monoclinic ordered In0.6Al0.4P(100) slab in C2/m, 16.2 Å thick film; LDA (remark: doubtful); average DOS within approximately ±0.2 eV of the Fermi level: 0.303 states/eV per atom
monoclinic Zr3Se4Te2 in C2/m, 2D sheet, layer count 1; rVV10; work function: 5.12 eV
tetragonal AuAl(101) slab in P4/nmm, 8.8 Å thick film; r2SCAN+SOC; calculated band gap: 0.00 eV [observed: bulk AuAl (monoclinic B31, P21/m): band gap = 0 eV (metallic, no gap)]
Ca2Ag, (10-10) film, about 7 Å thick, with La for the outermost Ca; optB86b-vdW; calculated band gap: 0.00 eV
Cu2HgSiS3Se in Cm; HSE06; lattice parameter a: 7.854 Å; unit-cell edge length b: 7.819 Å; lattice constant c: 6.553 Å; D_calc: 5.431 g cm⁻³; average nearest-neighbor distance ⟨d_NN⟩: 2.259 Å; lattice parameter β (conventional cell): 126.2 °
tetragonal Mg2Rh in I4/mmm, neutral rhodium monovacancy (V_Rh), 27-atom simulation cell; LDA; average DOS within approximately ±0.4 eV of the Fermi level: 0.364 states/eV per atom
orthorhombic WTi2VO8(100) slab in Cmmm, 9.8 Å thick film; MACE-MPA-0 (machine-learned potential) (remark: not the ground state); specific surface energy: 0.70 J/m2
La2Pd4As3Te in C222, Sn substituting for As (5-fold site), 1 in 9; PBEsol; energy of substitution: 0.23 eV
cubic Cs2LiAlCl6 in Fm-3m, substitutional cadmium impurity at the aluminum site (Cd_Al), 1/4 substitution; RS-DDH (remark: doubtful: the k-mesh, or the interpolation on it, may be too coarse); calculated largest gap near E_F: 5.360 eV
trigonal CoAg(11-20) slab in P3m1, 6.7 Å thick film; HSE06 (remark: doubtful: the cells may be in different spin or electronic states, so their differences needn't come from the stated change); work function: 3.98 eV
triclinic Ge4C in P-1, substitutional indium impurity at the germanium site (In_Ge) (site 4 of 4), 1/24 substitution; PET-OMat-S (machine-learned potential); energy of substitution: 1.04 eV
NbCrN in P4/nmm, Pb substituting for Nb, 1 in 8; r2SCAN; lattice parameter a: 3.042 Å; lattice constant c: 7.394 Å; doped-site bond distance d_avg, averaged over the 5 nearest neighbours: 2.406 Å; ΔV/V (per-atom volumes): 2.718 %